{"compound": "amorphous mixed oxide of indium, gallium and zinc in the atomic proportions 2:2:1", "system": "Ga atom (bonded to 3 O; to 4 O without the defect; 3.10 Å from the defect) at interstitial H (charge -1; as a hydroxyl; nearest metals Zn at 2.5 Å, In at 2.7 Å, Zn at 2.7 Å, In at 3.0 Å and Ga at 3.1 Å)", "method": "r²SCAN", "remark": "such values missed their lab check; a learned potential made the glass; metals trap two of the electrons, and in HSE06 such forms are almost never as stable as charge +1", "gallium-71 quadrupolar coupling C_Q [MHz]": 19.7, "electric-field-gradient (EFG) asymmetry η": 0.42}
{"compound": "gas-phase reaction [Zn(OH)2]2 → 2 Zn(OH)2", "method": "PBE0-D3(BJ)", "remark": "not checked against measurements", "enthalpy of dissociation at 298 K [kJ mol⁻¹]": 143.5, "ΔS_rxn at 298 K and 1 bar [J/(mol K)]": 162}
{"compound": "4H-SiC", "system": "Li incorporated on the Si sublattice (LiSi), Wyckoff site 2a, coordination number 4 with C ligands, mean distance 1.88 Å, optimal growth conditions for this dopant, elemental-referenced chemical potentials -0.17 eV (Li) and -0.58 eV (Si)", "method": "r²SCAN with HSE06 band edges", "remark": "not checked against measurements", "formation energy (charge 0, Fermi level at VBM) [eV]": 5.07, "formation energy (charge -1, Fermi level at VBM) [eV]": 6.36, "formation energy (charge -2, Fermi level at VBM) [eV]": 8.10, "formation energy (EF = Eg/2) [eV]": 4.79}
{"compound": "the aqueous equilibrium [SnF2(OH)2(H2O)2] + HF ⇌ [SnF3(OH)(H2O)2] + H2O", "method": "r²SCAN-D4/SMD//B3LYP-D4 with 12 explicit outer waters", "remark": "not checked against measurements, and ωB97M-V/SMD's mean absolute error on binding constants is 1.8 log units", "log_10 K (25 °C)": 2.9}
{"compound": "beta-Si3N4", "system": "Zn incorporated on the Si sublattice (ZnSi), total spin moment of 2 μB in the 0 charge state and 1 μB in the -1 charge state", "method": "r²SCAN", "remark": "from an extrapolated curve; such barriers missed their lab check, and real ones can be far lower", "classical activation energy for hole capture at charge -1, from the CC diagram [eV]": 0.00, "Eb (Marcus), hole capture, q = -1 [eV]": 0.00}
{"compound": "a 4-layer stack of MoS2 in AbA CaC AbA BaB stacking", "system": "sites lettered from the bottom, anions in capitals", "method": "optB86b-vdW", "remark": "not checked against measurements", "site-averaged electrostatic potential difference φ_2 − φ_1 (layers indexed bottom to top) [mV]": 65.5, "site-averaged electrostatic potential difference φ_3 − φ_2 (layers indexed bottom to top) [mV]": -58.3, "site-averaged electrostatic potential difference φ_4 − φ_3 (layers indexed bottom to top) [mV]": -9.2}
{"compound": "InGaZnO4", "space_group": "P2/m", "system": "H–O complex (H_i–O_i), cation-ordered cell, M = 1 μB at charge +2, M = 0 μB at charge +1, metastable structure in charge state +1", "method": "DD-r²SCAN + one-dimensional multiphonon theory with HSE06 coupling", "remark": "the pair isn't bound at some charges; one vibration describes it poorly; from an extrapolated curve; such values missed their lab check badly, and real capture can be far faster", "direct multiphonon hole capture cross-section at 300 K, charge state +1 [cm²]": 3e-19}
{"compound": "InAs", "system": "Cu incorporated on the In sublattice (CuIn)", "method": "r²SCAN+rVV10 with HSE06 band edges", "remark": "a further charge may be stable; this method missed its lab check", "most positive thermodynamically stable charge state [e]": 0.00, "q_min (lowest stable charge state) [e]": -1}
{"compound": "polar orthorhombic (Pca21) ZrO2 with La on 6.25% of the cation sites and Nb on 6.25% of the cation sites", "system": "stress-free, one quasi-random Zr28La2Nb2O64 cell", "method": "LDA", "remark": "not checked against measurements", "average high-frequency dielectric constant ε∞": 5.58}
{"compound": "ZnSe", "system": "Si interstitial defect (Si_i)", "method": "HSE06", "remark": "a lower state may be missing; the guest may have taken a host atom's site; the host's gap may be too narrow; this method missed its lab check", "(+4/+2) level relative to the valence band maximum [eV]": 0.60, "(+4/+2) level's depth below the conduction band minimum [eV]": 1.82}
{"compound": "WCl5 on clean monoclinic ZrO2(-111)", "system": "intact molecule, surface coverage 0.75 nm^-2", "method": "r²SCAN+rVV10", "remark": "at best metastable, as a reacted form is lower in r2SCAN+rVV10", "shortest bond from adsorbate Cl to surface Zr [Å]": 2.69, "shortest bond from adsorbate W to surface O [Å]": 1.81, "largest change in W-Cl bond length on adsorption [Å]": 0.249}
{"compound": "the reaction Al(C2H5)2(dmap)* → Al(C2H5)2* + dmap* on Al/Ni-terminated NiAl(110)", "system": "dmap: 1-dimethylamino-2-propoxide", "method": "harmonic transition-state theory on RPBE//rev-vdW-DF2", "log10 of the reverse rate constant in s⁻¹ at 300 °C, per site at unit coverages": 8.5, "log10 of the fraction of gas-phase collisions with the surface that lead to reaction at 300 °C": -13.4}
{"compound": "the gas-phase reaction [SrI2]2 → 2 SrI2", "method": "a collision-limit estimate on ωB97M-V//PBE0-D3(BJ)", "remark": "not checked against measurements", "log10(k∞,max/s⁻¹) at 200 °C": -4.6, "log10(k∞,max/s⁻¹) at 300 °C": -0.5, "log10(k∞,max/s⁻¹) at 400 °C": 2.4}
{"compound": "gaseous Zr(OEt)", "system": "name: ethoxozirconium", "method": "ωB97M-V//ωB97X-D3(BJ)", "Zr 4d weight in the excess-electron MO of the relaxed anion [%]": 96, "root-mean-square (RMS) radius of the orbital occupied by the extra electron in the geometry-optimized anion [Å]": 1.5}
{"compound": "rutile TiO2", "space_group": "P42/mnm", "system": "Ge on Ti's site, with the pure elements as reservoirs", "method": "r²SCAN with HSE06 band edges", "remark": "not checked against measurements", "formation energy (EF = Eg/2) [eV]": 4.70, "defect charge state q (EF at midgap) [e]": 0.00}
{"compound": "elementary step PH3* → PH2* + H* at the Co/Si-terminated (100) surface of CoSi", "method": "r²SCAN+rVV10//rev-vdW-DF2", "remark": "the same calculation in rev-vdW-DF2 missed its lab check; the saddle is mainly another motion than the bond's breaking; the slab's lower magnetic state isn't used", "forward activation barrier from the adsorbed reactant [eV]": 0.91, "saddle-point energy with respect to the gaseous reactant [eV]": -0.94}
{"compound": "pristine Cu(111)", "system": "reaction Ru(tmm)(CO)3 → Ru(tmm)(CO)2* + CO* (Ru(tmm)(CO)3 = tricarbonyl(trimethylenemethane)ruthenium) at a full inhibitor layer of ethanethiol (bound by EtSH → C2H5S* + ½ H2; 6.1 per nm²), 1.48 nm² supercell", "method": "r²SCAN+rVV10", "remark": "not checked against measurements; a surface atom is drawn up, over an unknown barrier", "adsorbed-product state energy with respect to the isolated reactants [eV]": 1.41}
{"compound": "H–Ge(100)-2×1 (two H per dimer, one on each Ge)", "system": "ordered monolayer of the alkene C20H40 (Ge-H* + R-CH=CH2 → Ge-CH2CH2R*, R = octadecyl), surface density 3.13 molecules per nm², 1 in each cell", "method": "rev-vdW-DF2", "remark": "not checked against measurements", "grafting energy per molecule from the vapour onto the ungrafted surface (favourable when negative) [eV]": -2.85, "reaction energy per unit area relative to the uncoated surface and gas-phase molecules (negative = favorable) [eV/nm²]": -8.9}
{"compound": "B19 MoPt", "method": "r²SCAN + SOC + Boltzmann transport", "remark": "the same calculation in r2SCAN missed its lab check", "phonon-limited electrical resistivity along a at 673 K [μΩ-cm]": 42.9, "ρb(673 K), phonon-limited [μΩ-cm]": 35.7, "phonon-limited electrical resistivity along c at 673 K [μΩ-cm]": 84.3, "phonon-limited electrical resistivity at 673 K, averaged over directions [μΩ-cm]": 47.5}
{"compound": "amorphous SiO2 surface with 1.4 free OH/nm²", "system": "etch step (*O)3Si(OH) + HF(g) → (*O)3SiF + H2O(g) (HF replacing OH), scission of the 1.62 Å bond at the Si with starting Si-O bonds of 1.62, 1.64, 1.64 and 1.66 Å, in-plane cell area 1.45 nm²", "method": "transition-state theory on RPBE//r²SCAN+rVV10", "remark": "r2SCAN+rVV10 missed its lab check on barriers; one patch of a glass that a learned potential made; one site of one small amorphous model; other bonds change too; the surface is metastable, as it has a lower form", "log10 of the forward rate per vacant site (s⁻¹) from the gas at a reactant partial pressure of 1 Torr and 25 °C": -16.6, "log10 of the forward rate per vacant site (s⁻¹) from the gas at a reactant partial pressure of 1 Torr and 250 °C": -8.6, "log10 of the forward rate per vacant site (s⁻¹) from the gas at a reactant partial pressure of 1 Torr and 600 °C": -4.3}
{"compound": "polar orthorhombic Pca2₁ HfO2 with an O vacancy at the 180° domain wall on (100)", "system": "with the tetragonal pattern reversed and the polar layers in register, charge 0, defect at (0.25, 0.75, 0.25) of the non-polar parent's cell, 3-fold O site, one defect per 51 Å² of wall, wall moving with oxygen crossing the cation plane", "method": "r²SCAN on r²SCAN+rVV10 geometries", "remark": "not checked against measurements", "barrier to domain-wall motion in the defect-free reference, same wall area [eV]": 0.090}
{"compound": "Si (Fd-3m) with Sb on 1.85% of the Si sites (9.2×10²⁰ cm⁻³)", "system": "periodic array of neutral dopants, at the undoped r2SCAN lattice, no spin-orbit coupling", "method": "HSE06 on r²SCAN geometries", "remark": "not checked against measurements", "Fermi velocity relative to that of the undoped band, corrected for supercell zone folding": 1.01, "Bloch spectral weight of the unfolded band at the Fermi level EF [%]": 98, "Sb-projected weight of the band at EF [%]": 5.3, "projection of the pristine host band onto the atom the dopant replaces, at the Fermi surface [%]": 1.9}
{"compound": "breaking of the Si-O bond in a cluster model of SiO2, Si(OH)3-OSi(OH)3, on reaction with F⁻ in the aqueous phase", "system": "1 further explicit water, etchant at 1 mol/L, associative path", "method": "LC-ωPBE-D3(BJ)/SMD//B3LYP-D4", "remark": "this method missed its lab check; with so few waters the separated reactants lie too high, so the etchant seems too reactive", "Gibbs free energy barrier at 25 °C (largest rise from the reactants or any preceding minimum) [kJ mol⁻¹]": 52.0, "log10 of the Eyring rate constant per bond (s⁻¹) at 25 °C and 1 M etchant": 3.7}
{"compound": "Mo-terminated A15 Mo3Al(001) / 4 atomic planes of hcp Ru(0001) / Mo-terminated A15 Mo3Al(001) junction", "system": "bottom-to-top order, 4:15:4 commensurate interface supercell (surface cells per layer), max. strain 2.3%, layer-to-layer twist of close-packed rows 14°, then 14°", "method": "r²SCAN", "remark": "an idealized interface; a layer is distorted or partly rebuilt; a lower structure may exist", "interlayer spacing (between the Ru and the upper Mo3Al) [Å]": 1.40, "shortest Ru–Al distance across the interface between Ru and the upper Mo3Al [Å]": 2.48, "shortest Ru–Mo distance across the interface between Ru and the upper Mo3Al [Å]": 2.36}